First-principles data

Compound & Space group & System & Functional & Result \\
\hline
NbTa$_{2}$CN$_{2}$ & Pm & [100]–[010] shear strain: +4.5% & PBEsol+DMFT & largest long-lived d-shell local moment in the paramagnetic state 0.000 μ_B; largest instantaneous d-shell magnetic moment 1.607 μ_B; quasiparticle mass enhancement 1.020 \\
InRu$_{2}$Y$_{3}$ & P4/mmm & -1% (110) biaxial strain & PBEsol+DMFT & largest long-lived d-shell local moment in the paramagnetic state 0.067 μ_B; largest instantaneous d-shell magnetic moment 1.454 μ_B; quasiparticle mass enhancement 1.075 \\
IrRuMoO$_{6}$ & P3m1 & -1% (0001) biaxial strain & PBEsol+DMFT & largest long-lived d-shell local moment in the paramagnetic state 1.818 μ_B; largest instantaneous d-shell magnetic moment 2.161 μ_B \\
TiCo$_{2}$Si$_{2}$ & I4/mmm & using the Co$_{2}$HfSi$_{2}$ cell parameters & PBEsol+DMFT & largest long-lived d-shell local moment in the paramagnetic state 0.177 μ_B; largest instantaneous d-shell magnetic moment 1.631 μ_B; quasiparticle mass enhancement 1.290 \\
Sc4Mn5RuSn2 & C2/m & - & PBEsol+DMFT & largest long-lived d-shell local moment in the paramagnetic state 3.201 μ_B; largest instantaneous d-shell magnetic moment 3.427 μ_B \\
PbNi$_{2}$Pt & I$\bar{4}$m2 & using the PtNi$_{2}$Ga cell parameters & PBEsol+DMFT & largest long-lived d-shell local moment in the paramagnetic state 0.108 μ_B; largest instantaneous d-shell magnetic moment 0.945 μ_B; quasiparticle mass enhancement 1.378 \\
MoHfC$_{2}$ & R3m & - & PBEsol+DMFT & largest long-lived d-shell local moment in the paramagnetic state 0.021 μ_B; largest instantaneous d-shell magnetic moment 1.712 μ_B; quasiparticle mass enhancement 1.032 \\
PdNb$_{3}$ & Pm$\bar{3}$n & - & PBEsol+DMFT & largest long-lived d-shell local moment in the paramagnetic state 0.153 μ_B; largest instantaneous d-shell magnetic moment 1.755 μ_B; quasiparticle mass enhancement 1.152 \\
VSe & P$\bar{6}$m2 & - & PBEsol+DMFT & largest long-lived d-shell local moment in the paramagnetic state 0.559 μ_B; largest instantaneous d-shell magnetic moment 2.045 μ_B; quasiparticle mass enhancement 1.553 \\
infinite-layer CuSrO$_{2}$ & - & -1.6% (001) biaxial strain & PBEsol+DMFT & largest long-lived d-shell local moment in the paramagnetic state 0.168 μ_B; largest instantaneous d-shell magnetic moment 0.759 μ_B; quasiparticle mass enhancement 1.644 \\
MoW$_{2}$Ta$_{2}$ & C2/m & - & PBEsol+DMFT & largest long-lived d-shell local moment in the paramagnetic state 0.000 μ_B; largest instantaneous d-shell magnetic moment 1.726 μ_B; quasiparticle mass enhancement 1.015 \\
Fe$_{3}$Si & Fm$\bar{3}$m & uniaxial strain ε = -2.4% along [110] & PBEsol+DMFT & largest long-lived d-shell local moment in the paramagnetic state 2.322 μ_B; largest instantaneous d-shell magnetic moment 2.597 μ_B \\
SnTi$_{2}$ & I4/mmm & [001]–[100] shear strain: +2.4% & PBEsol+DMFT & largest long-lived d-shell local moment in the paramagnetic state 0.187 μ_B; largest instantaneous d-shell magnetic moment 1.683 μ_B; quasiparticle mass enhancement 1.231 \\
Ti3Ge & Pm-3m & - & PBEsol+DMFT & largest long-lived d-shell local moment in the paramagnetic state 0.287 μ_B; largest instantaneous d-shell magnetic moment 1.668 μ_B; quasiparticle mass enhancement 1.283 \\
ferroelectric LiNbO3 & R3c & -1.2% uniaxial strain along [0001] & PBEsol+DMFT & largest long-lived d-shell local moment in the paramagnetic state 0.026 μ_B; largest instantaneous d-shell magnetic moment 1.359 μ_B \\
Cu$_{2}$NiCo$_{2}$La & Cccm & - & PBEsol+DMFT & largest long-lived d-shell local moment in the paramagnetic state 0.969 μ_B; largest instantaneous d-shell magnetic moment 1.634 μ_B; quasiparticle mass enhancement 2.874 \\
RuB2 & Pmmn & - & PBEsol+DMFT & largest long-lived d-shell local moment in the paramagnetic state 0.050 μ_B; largest instantaneous d-shell magnetic moment 1.504 μ_B; quasiparticle mass enhancement 1.072 \\
Au$_{5}$Cr & Cmmm & -2.25% (001) biaxial strain & PBEsol+DMFT & largest long-lived d-shell local moment in the paramagnetic state 4.455 μ_B; largest instantaneous d-shell magnetic moment 4.520 μ_B \\
AlZnTi$_{4}$N$_{2}$ & P$\bar{6}$m2 & - & PBEsol+DMFT & largest long-lived d-shell local moment in the paramagnetic state 0.079 μ_B; largest instantaneous d-shell magnetic moment 1.568 μ_B; quasiparticle mass enhancement 1.181 \\
L10 PdAu & - & - & PBEsol+DMFT & largest long-lived d-shell local moment in the paramagnetic state 0.043 μ_B; largest instantaneous d-shell magnetic moment 0.647 μ_B; quasiparticle mass enhancement 1.056 \\
GaCo$_{2}$Ge & Fm$\bar{3}$m & biaxially strained by +4.5% in the (001) plane, cell otherwise fixed & PBEsol+DMFT & largest long-lived d-shell local moment in the paramagnetic state 0.405 μ_B; largest instantaneous d-shell magnetic moment 1.421 μ_B; quasiparticle mass enhancement 1.786 \\
Co$_{5}$AlTa$_{2}$ & C222 & - & PBEsol+DMFT & largest long-lived d-shell local moment in the paramagnetic state 0.536 μ_B; largest instantaneous d-shell magnetic moment 1.523 μ_B; quasiparticle mass enhancement 1.609 \\
PtMn$_{2}$Ge & P4/mmm & - & PBEsol+DMFT & largest long-lived d-shell local moment in the paramagnetic state 3.472 μ_B; largest instantaneous d-shell magnetic moment 3.645 μ_B \\
CV2 & P-3m1 & - & PBEsol+DMFT & largest long-lived d-shell local moment in the paramagnetic state 0.104 μ_B; largest instantaneous d-shell magnetic moment 1.770 μ_B; quasiparticle mass enhancement 1.213 \\
α-FeBiO$_{3}$ & - & uniaxial strain ε = -1% along [0001] & PBEsol+DMFT & largest long-lived d-shell local moment in the paramagnetic state 4.684 μ_B; largest instantaneous d-shell magnetic moment 4.713 μ_B \\
antiperovskite Co$_{4}$N & - & uniaxial strain ε = -2% along [111] & PBEsol+DMFT & largest long-lived d-shell local moment in the paramagnetic state 1.706 μ_B; largest instantaneous d-shell magnetic moment 1.912 μ_B \\
InTi$_{3}$N & Cmmm & - & PBEsol+DMFT & largest long-lived d-shell local moment in the paramagnetic state 0.187 μ_B; largest instantaneous d-shell magnetic moment 1.604 μ_B; quasiparticle mass enhancement 1.222 \\
Ru$_{2}$Mo$_{3}$Cr & R$\bar{3}$m & +1.2% (11$\bar{2}$0) biaxial strain & PBEsol+DMFT & largest long-lived d-shell local moment in the paramagnetic state 0.262 μ_B; largest instantaneous d-shell magnetic moment 1.963 μ_B; quasiparticle mass enhancement 1.222 \\
Sn$_{3}$InRh$_{2}$ & Fmm2 & - & PBEsol+DMFT & largest long-lived d-shell local moment in the paramagnetic state 0.043 μ_B; largest instantaneous d-shell magnetic moment 1.155 μ_B; quasiparticle mass enhancement 1.053 \\
Pb$_{2}$TiZr$_{3}$O$_{4}$ & Amm2 & - & PBEsol+DMFT & largest long-lived d-shell local moment in the paramagnetic state 1.571 μ_B; largest instantaneous d-shell magnetic moment 1.975 μ_B \\
Ru$_{2}$YLaSi$_{2}$ & P4mm & - & PBEsol+DMFT & largest long-lived d-shell local moment in the paramagnetic state 0.084 μ_B; largest instantaneous d-shell magnetic moment 1.436 μ_B; quasiparticle mass enhancement 1.042 \\
WV & Cmme & - & PBEsol+DMFT & largest long-lived d-shell local moment in the paramagnetic state 0.201 μ_B; largest instantaneous d-shell magnetic moment 1.871 μ_B; quasiparticle mass enhancement 1.194 \\